1. Al9Nb2Ta (C2/m): DFT-PBEsol cell volume per atom 15.6 Å³ per atom